DFT results

Within r2SCAN, a (110) surface slab of Si₂N₂O (with a thickness of about 14 Å) is found to have an ionization energy of 6.9 eV.
Within r²SCAN0, a ferroelectric orthorhombic ZrO₂(100) slab (5.3-Å-thick slab) is found to have an ionization energy of 9.0 eV.
a perovskite LaRhO₃(001) slab (10.9-Å-thick slab) was studied in r2SCAN, where its ionization energy equals 4.4 eV.
Within PBE+D3, a CdHgSTe(112̄0) slab [R3m, No. 160] (4.4-Å-thick slab) is found to have an ionization energy of 5.5 eV.
Within LDA, a (0001) film of Si3N4 (about 7 Å thick) is found to have an ionization energy of 6.1 eV.
Within PBE, an ordered Hf₀.₅Zr₀.₅C(101̄0) slab [R3̄m, No. 166] (3.8-Å-thick slab) is found to have an ionization energy of 3.6 eV.
a HfMoN₂O₂(110) slab [C2/m, No. 12] (7.5-Å-thick slab) was studied in HSE06@PBE, where its ionization energy equals 7.4 eV.
an In₃As₂Sb(112̄0) slab [P3m1, No. 156] (8.8-Å-thick slab) was studied in PBEsol, where its ionization energy equals 4.8 eV.
Within PBEsol, the (10-10) surface of 4H-ZnSe [P63mc] (10.4 Å film) is found to have an ionization energy of 5.6 eV. As measured, ZnSe (F-43m) has an ionisation energy of 6.7 eV (approximate value).
Within rev-vdW-DF2, a sheet of SnGeS4 [I41/a] (1 layer) is found to have an ionization energy of 5.6 eV.
an AlN(110) slab [F4̄3m, No. 216] (7.8-Å-thick slab) was studied in RPBE, where its ionization energy equals 5.4 eV. Experiment gives AlN (P63mc) an ionisation energy of 9.5 eV (air-exposed epitaxial film, unchanged after sputter and anneal, synchrotron ARUPS).
Within HSE06@PBE, a (110) surface slab of BP (with a thickness of about 10 Å) is found to have an ionization energy of 6.0 eV.
a wurtzite GaN(101̄0) slab (13.9-Å-thick slab) was studied in r2SCAN, where its ionization energy equals 6.0 eV. As measured, GaN (P63mc) has an ionisation energy of 7.5 eV (p-type; sum of electron affinity and band gap).
Within PBE, the (0001) surface of beta-Ge3N4 [P63/m] (7.8 Å film) is found to have an ionization energy of 5.9 eV.
An isolated sheet of TlAlBr₄ [C2/m, No. 12] (1 monolayer) was studied in PBE0@PBE, where its ionization energy equals 7.3 eV.
The neutral Ge_S defect in a sheet of GeS₂ (supercell of 36 atoms) was studied in PBE+D3(BJ) (remark: doubtful), where its ionization energy equals 5.7 eV.